Within DFT-HSE06, BiFeO3 (Pm) (remark: not the ground state) is found to have a total magnetic moment per atom of 1.0 μB per atom. Experimentally, BiFeO3 (perovskite) has a saturation moment per atom of 0.01 μB (in a saturating field, 5 K, weak ferromagnetism of canted antiferromagnet, epitaxial film, SQUID magnetometry).
Within DFT-PBEsol, CsNdS2 (P63/mmc) (under 1 GPa pressure) is found to have a total magnetic moment per atom of 0.8 μB per atom.
Within PBEsol+SOC, MnNi7 (Fm-3m) is found to have a total magnetic moment per atom of 1.0 μB per atom.
Within r2SCAN+D3(BJ)-ATM, HfVI6 (C2/m) (+1.5% biaxial strain in the (0001) plane) is found to have a total magnetic moment per atom of 0.0 μB per atom.
Within DFT-HSE06, MnPt5 (Cmmm) is found to have a total magnetic moment per atom of 1.0 μB per atom.
NbMn4Mg (F-43m) was studied in MS-B86bl, where its total magnetic moment per atom equals 0.5 μB per atom.
Cd3Mn3S2Se4 (P-3m1) was studied in vdW-DF-cx (remark: not the ground state), where its total magnetic moment per atom equals 1.1 μB per atom.
Within DFT-PBEsol, RuWO5 (I4mm) is found to have a total magnetic moment per atom of 0.1 μB per atom.
PtPdNi4 (F-43m) was studied in WC, where its total magnetic moment per atom equals 0.5 μB per atom.
Within DFT-HSE06, D03 Fe3Al (+2.4% (111) biaxial strain) is found to have a total magnetic moment per atom of 2.1 μB per atom. When unstrained Fe3Al (Fm-3m) is measured, the saturation moment per atom is 1.3 μB.
orthorhombic CuGeO3 (Pmma) (+1% biaxial strain in the (001) plane) was studied in r2SCAN+rVV10 (remark: not the ground state), where its total magnetic moment per atom equals 0.2 μB per atom.
SrCuO6I (P312) (+1.5% uniaxial strain along [1-100]) was studied in HISS, where its total magnetic moment per atom equals 0.2 μB per atom.
Sn2MoSiO6 (R3) was studied in DFT (LDA), where its total magnetic moment per atom equals 0.2 μB per atom.
MgZrFe4 (F-43m) was studied in DFT-HSE06, where its total magnetic moment per atom equals 1.6 μB per atom.
Within DFT-PBEsol, CaIrRhO6 (P312) (with the lattice vectors of BaIrRhO6) is found to have a total magnetic moment per atom of 0.2 μB per atom.
Fe3Pt2Ni (P4/mmm) was studied in DFT-PBEsol, where its total magnetic moment per atom equals 1.6 μB per atom.
VReS3Te (P3m1) (with the lattice vectors of MoReS3Te) was studied in rMS-RPBEl, where its total magnetic moment per atom equals 0.1 μB per atom.
Within DFT (LDA), MoPt3Al2 (P4/mmm) (with the lattice vectors of MoRu3Al2) is found to have a total magnetic moment per atom of 0.0 μB per atom.
Within DFT-PBEsol, MnW3V8 (P-4m2) is found to have a total magnetic moment per atom of 0.2 μB per atom.
AgNi2AlO4 (I-42m) (+2.4% (110) biaxial strain) was studied in HSE03, where its total magnetic moment per atom equals 0.5 μB per atom.
Sr4CoCuAg2N2 (I4/mmm) was studied in optB88-vdW+SOC, where its total magnetic moment per atom equals 0.1 μB per atom.
Tl2VF6 (Fm-3m) (uniaxial [111] strain of -0.8%) was studied in SCAN+rVV10, where its total magnetic moment per atom equals 0.1 μB per atom.
Within DFT (LDA), half-Heusler CoNbSb (F-43m) (with the lattice vectors of CoZnSb) is found to have a total magnetic moment per atom of 0.0 μB per atom.
Within PBEsol+SOC, Cr6Al2GaC3 (C2/m) is found to have a total magnetic moment per atom of 0.3 μB per atom.
Within DFT-PBEsol, K2MnCl5Br (I4mm) is found to have a total magnetic moment per atom of 0.3 μB per atom.
Sr2CrWO6 (I4/m) was studied in HISS, where its total magnetic moment per atom equals 0.2 μB per atom.
Within DFT (LDA), L12 Pt3Fe (Pm-3m) is found to have a total magnetic moment per atom of 1.0 μB per atom. Experimentally, Pt3Fe (disordered fcc, Fm-3m) has a saturation moment per atom of 1 μB (disordered by cold working, low temperature).
Ir2CoNi (C2/m) (+1.5% uniaxial strain along [100]) was studied in N12, where its total magnetic moment per atom equals 0.5 μB per atom.
D03 Fe3Ga (Fm-3m) (+4.5% shear deformation between [001] and [110]) was studied in TM, where its total magnetic moment per atom equals 1.7 μB per atom.
Within DFT-HSE06, SrMn2P2 (P-3m1) (remark: doubtful: it relaxed to a cell whose proportions differ from the given one's by over 8%) is found to have a total magnetic moment per atom of 2.0 μB per atom.
LaNiO3 (R-3c) was studied in HISS, where its total magnetic moment per atom equals 0.2 μB per atom.
LiMn2IO6 (R3) was studied in DFT (LDA), where its total magnetic moment per atom equals 0.2 μB per atom.